rev-vdW-DF2 gives the band of the O-H stretch of hydrogen-bonded OH bonded to Si (the higher in wavenumber of 2 such; one mode per cell) at the reacting site before the step O-Hf(C5H5)(NMe2)2* → O-HfH(C5H5)(NMe2)* + MeN=CH2 (earlier: HfCp(NMe2)3 binds at O-H and loses NMe2 as HNMe2) on OH-terminated α-cristobalite SiO$_2$(101) with 4.9 single Si-OH groups per nm² (1.6 nm² surface cell) an average length of the bonds undergoing the stretching vibration of 0.991 Å.

rev-vdW-DF2 gives the band of the Si-H stretch of SiH2 bonded to C and Ge (2 modes per cell) at the reacting site after the step SiH3CH3(g) → SiH2CH3* + H* (at the two atoms of one dimer (bare Ge and bare Ge)) on otherwise H-passivated Si(001)-(2×1) surface (2.4 nm² surface cell) (remark: the product may have lower forms) an average length of the bonds undergoing the stretching vibration of 1.500 Å.